Calculated properties

BN, point defect Si_N in a sheet, 1 in 16; DFT (LDA) (remark: doubtful); ionization potential (IP): 5.55 eV
In2GaP2As (Imm2), (010) surface, 8.3 Å film; PBE+D3(BJ); ionization potential (IP): 5.03 eV
rock-salt LiCl (Fm3̄m, no. 225), (001) face, 5.1 Å film; PBE+D3(BJ); ionization potential (IP): 7.09 eV
rhombohedral Bi₂Te₃ (R3̄m, no. 166), two-dimensional structure, 2 layers; PBE+D3; ionization potential (IP): 5.15 eV [experiment: Bi2Te3 (R-3m): ionisation energy = 5.3 eV (photoemission threshold)]
sinoite (Si₂N₂O), (110) face, 18.9 Å film; DFT-PBE; ionization potential (IP): 6.70 eV
trigonal GeC₅ (P3m1, no. 156), (112̄0) face, 8.3 Å film; DFT-r2SCAN; ionization potential (IP): 5.04 eV
rhombohedral InSe (R3m, no. 160), two-dimensional structure, 3 layers; DFT-r2SCAN; ionization potential (IP): 5.75 eV
SiO2, (110) film, about 12 Å thick, with Se for the outermost O; DFT-PBEsol; ionization potential (IP): 6.45 eV